At the the RPA on a reaction (on r2SCAN's orbitals) level, nickel(II) carbonate (NiCO3) (R-3c) (reaction: cathode_Li) shows an average discharge voltage to a 1.5 V cutoff vs. Li metal (RPA) of 2.69 V.
According to r2SCAN+rVV10, beryllium molybdate (BeMoO4) (P-1) has a G-modulus of 33 GPa and a Young modulus of 69 GPa.
According to r2SCAN+U, Mn7SiO16 (Immm) has a G-modulus of 131 GPa and a Young modulus of 336 GPa.
At the DFT-r2SCAN level, SrYAlTiO6 (P2_1) shows a ΔE vs. competing phases of 33 meV atom⁻¹.